Calculated properties

formula, system, theory, remark, outward z-displacement of OH at time 54.31 fs [Å]
"hydroxylated MgO(111), with 13.1 bridging OH per nm²", "recoil ejection of OH from the surface, single trajectory, recoil energy 6.9 eV, whole OH group kicked along the outward surface normal, 3 O–Mg bonds to the surface, group's O atom 0.96 Å below the topmost atom, 0.91 nm² cell, 0 K", r²SCAN molecular dynamics, the fragment may still share charge with the slab where its flight was stopped, 3.52